First-principles data

According to rev-vdW-DF2, the surface step SiH$_3$N(CH$_3$)$_2$* → N(CH$_3$)$_2$* + SiH$_3$* on Si-terminated tetragonal WSi$_2$(112) with a preadsorbed CH$_3$ coverage of 4.8 nm⁻² (in-plane cell area 1.24 nm²) (remark: the layer rearranges into a higher form than its reference, and a lower one may exist) has a nitrogen-silicon distance in the activated complex (bond being broken) of 2.02 Å, an absolute value of the transition-state imaginary frequency, frozen slab of 38 cm⁻¹, a q$_{ads}$(TS), net Bader charge of -0.38 e and a ΔZPE‡ (forward) of 0.02 eV.
At the optB88-vdW on rev-vdW-DF2 geometries level, an ordered monolayer of the aminosilane C10H12F5NSi (O-H* + R-SiMe2(NMe2) → O-SiMe2R* + HNMe2, R = pentafluorophenyl) on hydroxylated α-Al2O3(0001), with 15.3 bridging OH per nm² (remark: this kind of calculation missed its lab check; at one density or more, includes a rearrangement of the surface) shows a surface density that minimises the energy per adsorbed molecule (2.04, 2.56 and 3.41 compared) of 2.04 molecules/nm².
At the RPBE on r2SCAN geometries level, one impact of a neutral 25 eV Ar atom on Si(111) surface terminated by one H per top-layer Si, after replacement of 7.8 per nm² of the H by Br (vertical incidence, aimed 0.1 Å from the highest Si, line passing 0.10 Å from an Br at z = +2.2 Å and 0.10 Å from an Si at z = 0 (z up from the top), slab 0 K) (remark: not checked against measurements; one trajectory, not a mean) shows a total-energy difference, final state (relaxed slab, departed species at rest) minus initial state (undisturbed slab, free projectile) of 6.12 eV.
According to HSE06 on r2SCAN+rVV10 geometries, the noncentrosymmetric orthorhombic Pca2₁ polymorph of ZrO$_2$ (in-plane lattice fixed to the polar phase's (101) plane at +1% biaxial strain, most stable orientation of this phase) (remark: not checked against measurements) has a calculated bandgap energy of 5.5 eV.
According to r2SCAN on HSE06 geometries, the Cu-Mg pair (CuZn–MgZn) in B4 zinc oxide (charge +1, spin 1, about C1 symmetry, nucleus: Mg with 4 O at 1.95 to 1.97 Å, part of the defect, 3.29 Å from the atom with the most spin) (remark: the isotropic part lacks core polarization) has a ²⁵Mg Fermi contact term a$_{iso}$ of 0.40 MHz and an anisotropic ²⁵Mg hyperfine coupling constant b (A∥ = a + 2b) of -0.10 MHz.
According to rev-vdW-DF2, an ordered monolayer of the thiol C18H38S (R-SH → RS* + ½ H2, R = octadecyl) on pristine (111) facet of Al (Γ = 4.84 molecules nm⁻², 1/cell) (remark: this kind of calculation missed its lab check; such tilts were far too large) has an inclination of the molecular tails to the surface normal of 35 degrees.
According to optB86b-vdW on r2SCAN geometries, a Ti substitutional on Au (TiAu) in purple plague [Fm$\bar{3}$m] (element-rich limits at μ$_i$ = μ$_i$(pure element) or where a vacancy formation energy reaches zero, other compounds neglected) (remark: not checked against measurements) has a Ti impurity formation energy in the Au-rich limit, referenced to bulk Ti of 3.39 eV and a Ti impurity formation energy in the Al-rich limit, referenced to bulk Ti of 2.06 eV.
According to r2SCAN+rVV10, the band of the skeletal bend at Ru bonded to C and 9 Ru (mixed with the skeletal bend at CH bonded to two C, Pt and Ru; skeletal bend at C bonded to three C and Pt; one mode per cell) at the reacting site after the step Pt(MeCp)Me3 → C9H15Pt* + H* (Pt(MeCp)Me3 dissociates at a C-H bond of the ring's methyl) on bare Ru(0001) (1.0 nm² cell) (remark: the product may have lower forms) has a share of the assigned vibration in the band of 17 %.
At the r2SCAN with HSE06 band edges level, interstitial Pd (Pd$_{i}$) in cubic lanthanum oxide [Ia$\bar{3}$] (remark: a lower state may be missing; less sure for a partly filled d or f shell; r2SCAN misplaces the host's 4f levels; an unsure finite-size correction; a charge may not be stable; the host's gap may be too narrow) shows an E(4+/3+) - E$_{VBM}$ of 1.00 eV and an E$_{CBM}$ - E(4+/3+) of 3.92 eV.
At the finite-field PBEsol level, those unreacted O-H bonds that were held in place (3 per cell) around the step O-HfCl3* + O → O-HfOCl2* + Cl (earlier: HfCl4 binds at O-H and loses Cl as HCl) on α-cristobalite SiO$_2$(101) with a single-silanol density of 4.9 nm⁻² (in-plane cell area of 1.6 nm²) (remark: not checked against measurements; the product may have lower forms; each bond is taken as a local mode) shows a total IR intensity of their stretching modes after the reaction step (electric field normal to the surface) of 175 km/mol.
According to harmonic transition-state theory on RPBE//rev-vdW-DF2, the reaction CoCp(CO)2* → CoCp(CO)* + CO* on Co/Si-terminated CoSi(100) precovered with 20.5 Co per nm² (in-plane cell area 1.56 nm²) (remark: may include the slab's own magnetism; no saddle was found on the path; may be too fast, as any rise to the separated fragments isn't counted) has a reactive sticking coefficient at 300 °C (log10) of 0.0.
According to r²SCAN, an In atom (bonded to 5 O at 2.08 to 2.19 Å) in a-In-Zn-O (cation ratio In:Zn = 1:1) (quenched structure 5, no defects) (remark: such values missed their lab check, which had only other elements; a learned potential made the glass) has a ¹¹⁵In quadrupolar coupling constant C_Q of 177 MHz and a quadrupole asymmetry parameter η of 0.88.
At the r²SCAN level, an O atom (bonded to 1 In and 3 Zn at 1.89 to 2.10 Å) in a-In-Zn-O (cation ratio In:Zn = 1:3) (quenched structure 7, no defects) (remark: such values missed their lab check; a learned potential made the glass) shows a nuclear quadrupole coupling constant C_Q of ¹⁷O of -3.84 MHz and a quadrupole asymmetry parameter η of 0.43.
At the HSE level, a Ge vacancy near the interface between SiO$_2$ and relaxed Si$_{0.25}$Ge$_{0.75}$(001) (d$_{int}$ = 6.1 Å in Si$_{0.25}$Ge$_{0.75}$ (interface #2), 1NN shell: 3 Ge, 1 Si) (remark: one site in one model) shows a total spin moment in charge state -3 of 1 Bohr magnetons, a shortest Si-Ge distance across the vacancy in charge state -3 of 3.18 Å and a maximum Hirshfeld spin moment on a single atom (Ge), charge state -3 of 0.21 Bohr magnetons.
At the HSE06 on r2SCAN geometries level, a Ga atom (bonded to 5 O; 3.97 Å from the defect) at an O vacancy with one H 2.4 Å away (charge -1; as H on metal; the missing O was bonded to 2 In, 1 Ga and 1 Zn; the metals nearest to the vacant site are In at 1.7 Å, Ga at 1.9 Å, Zn at 2.3 Å, In at 2.6 Å and Zn at 3.4 Å) in amorphous InGaZnO_x (In/Ga/Zn molar ratio 1/3/6) (remark: such values missed their lab check; a learned potential made the glass; it may ionize in a larger cell; metals trap two of the electrons, and in HSE06 such forms are almost never as stable as charge +1) shows a ⁷¹Ga quadrupole coupling constant (C_Q) of 24.1 MHz.
According to r²SCAN, an O vacancy near the interface of Al2O3 on As-terminated GaAs(001) (2.2 Å into the amorphous Al2O3 from interface 1, the upper As-terminated (001) face of GaAs against Al2O3, total charge +1, reaction: H in the O vacancy → the vacancy + H on a nearby anion) (remark: one path at one site in one model; more than one step, with one saddle converged; only H's modes are counted; not checked against measurements) has a vibrational zero-point term in the forward activation barrier for ¹H of -0.075 eV, a forward-barrier shift from zero-point motion with deuterium of -0.053 eV, a zero-point contribution to the barrier of the back reaction with hydrogen of -0.180 eV, a ΔE$_{ZPE}$,rev (D) of -0.127 eV, a change in reaction energy due to zero-point energy, for hydrogen of 0.105 eV and a ZPE correction to the reaction energy (D) of 0.074 eV.
According to HSE06 on r2SCAN geometries, cobalt interstitial in amorphous SrTiO$_3$ (E$_F$ at midgap) (remark: not checked against measurements; a learned potential made the glass) has a thermodynamically stable charge state of 2 e.
At the PBEsol on HSE06 geometries level, an Ir substitutional on Ga (IrGa) in ZB gallium arsenide (charge 0, spin 1, about Cs symmetry, nucleus: As with 1 Ir at 2.40 Å and 3 Ga at 2.45 to 2.49 Å, 2.4 Å from the atom with the most spin, mean of 2 alike) (remark: the ground state is unsure; the isotropic part lacks core polarization; in a test radical the isotropic part was over 25% off the all-electron value) shows a ⁷⁵As isotropic hyperfine coupling constant a$_{iso}$ of 48.7 MHz and a ⁷⁵As anisotropic HFCC (A∥ − A$_{iso}$)/2 of 14.9 MHz.
According to HSE, the W-vacancy pair (WHf–VZr) in ordered Hf$_{0.5}$Zr$_{0.5}$O$_2$ [Pc] (polar orthorhombic phase, Hf and Zr in alternate (001) planes, charge -1, spin 1/2, about C1 symmetry, nucleus: Zr with 7 O at 2.04 to 2.31 Å, 3.22 Å from the atom with the most spin) (remark: this charge is never the stable one; the sign means little, as η is near 1) has an e²qQ/h (⁹¹Zr) of 15.8 MHz and a η of 0.95.
According to HSE06 on r2SCAN geometries, the nearest metal to an H on metal at interstitial H (charge -1) in InGaZnO$_4$ (amorphous) (remark: such values missed their lab check, which had only other elements; a learned potential made the glass; some sites include a lasting rearrangement of the glass; most sites probably have a lower form) has a mean absolute ¹¹⁵In NQCC (C_Q) for 17 sites occupied by In of 240 MHz, a min abs(C_Q) for ¹¹⁵In over 17 sites where that atom is In of 118 MHz, a largest absolute ¹¹⁵In quadrupole coupling constant C_Q among 17 sites where the atom is In of 441 MHz, a standard deviation (1σ) of the magnitude of the ¹¹⁵In quadrupolar coupling constant C_Q over 17 In sites of 92 MHz and a size of the quadrupole coupling C_Q of ¹¹⁵In, mean over the 9 sites where it's bonded to 4 O and 1 H of 267 MHz.
At the rev-vdW-DF2//r2SCAN+rVV10 level, the reaction O-AlEt2* + H2O → O-AlEt(OH)* + C2H6 (co-reactant's ligand exchange; following O-H* + AlEt3 → O-AlEt2* + C2H6; the grafted Al is bonded to one O and one OH of the surface) on hydroxylated m-HfO$_2$($\bar{1}$11) (2.3 terminal OH nm⁻², 2.3 bridging OH nm⁻²) (in-plane supercell area of 1.31 nm²) (remark: not checked against measurements) shows an energy change on reactant adsorption (adsorbed minus separated) of -1.29 eV, a reaction energy with reactants and products at infinite separation of -2.14 eV, a reaction energy at the best site found, after byproduct desorption and relative to the separated reactants of -2.19 eV, a reaction energy ΔE$_r$ before product desorption, referenced to the separated reactants of -2.45 eV and a ΔE$_{des}$ (gaseous product) of 0.31 eV.
According to r²SCAN, an O atom (bonded to 4 In; 3.52 Å from the defect) at an O vacancy holding one H (charge +1; as H on metal; the missing O was bonded to 3 In; nearest metals In at 2.1 Å, In at 2.3 Å, In at 2.4 Å, Zn at 3.1 Å and In at 3.8 Å) in a-In-Zn-O (cation ratio In:Zn = 5:1) (remark: such values missed their lab check; a learned potential made the glass) has a nuclear quadrupole coupling constant C_Q of ¹⁷O of 3.03 MHz and a quadrupole asymmetry parameter η of 0.82.
At the binary-encounter-Bethe (BEB) theory on G0W0 levels//ωB97X-D3(BJ) level, gaseous ZrClI (name: chloroiodozirconium) (remark: not checked against measurements) shows a 50 eV total electron ionisation (EI) cross-section of 14.6 Å², a 70 eV total electron ionisation (EI) cross-section of 14.5 Å², a 100 eV total electron ionisation (EI) cross-section of 13.4 Å², a 200 eV total electron ionisation (EI) cross-section of 9.95 Å², a 500 eV total electron ionisation (EI) cross-section of 5.56 Å² and a 1000 eV total electron ionisation (EI) cross-section of 3.30 Å².
According to r2SCAN+rVV10//rev-vdW-DF2, the elementary step SiH$_2$Cl$_2$* → SiHCl$_2$* + H* on the Si termination of Mo$_3$Si(110) at 17.0 nm⁻² O precoverage (in-plane cell area 1.35 nm²) (remark: the same calculation in rev-vdW-DF2 missed its lab check on clean surfaces' barriers; the layer has a lower arrangement that the search missed; the barrier may be too high, as the path starts above the reactants' lowest state; the surface itself rearranges; counts from the reactant's rearranged layer; the top may be too high, as its layer is in a higher form than the reactant's; the search may have missed a lower arrangement of the layer; may include a further rebuilding of the surface; it binds differently on the clean surface) has a transition-state energy relative to that on the clean surface, both referenced to the gas phase of 7.45 eV.